Simulation summary

crystal; symmetry; case; method; remark; E_surf [J/m²]; experimental value
h-MgO; P63/mmc; (11-20) surface, 10.5 Å film; rigid-ion Morse (force field); -; 1.17; MgO (Fm-3m): surface energy 1.2 J/m² (single crystal, solid-vapour)
(110)-oriented α-MoSi₂ surface; -; 6.8 Å film; DFT-PBE; doubtful: it includes the strain energy of another functional's geometry; 2.14; -